Q: What does r2SCAN meta-GGA give for Zr substituting for Y in YSc4Hf (Amm2) (1 in 6)?
A: The D(E) averaged from about 0.4 eV below to about 0.4 eV above E_F is 1.425 states/eV per atom.

Task: estimate the SCAN+rVV10 result for the (100) surface of orthorhombic MgHgTe₂ (Pmn2₁) (film thickness 6.9 Å).
Answer: EA 3.79 eV